| Compound | Symmetry | Theory | Result |
|---|---|---|---|
| wolframite-type iron vanadate | - | r2SCAN+U | electrons per atom (filled shells, Fe 3d) 5.6; band centre from the valence band top (filled shells, Fe 3d) -5.83 eV; electrons per atom (filled shells, V 3d) 2.8; band centre from the valence band top (filled shells, V 3d) -3.68 eV; electrons per atom (filled shells, O 2p) 4.9; band centre from the valence band top (filled shells, O 2p) -2.85 eV |
| Pu<sub>2</sub>RbCl<sub>7</sub> | Cmmm, orthorhombic | r2SCAN+rVV10 | formation energy -2.43 eV per atom |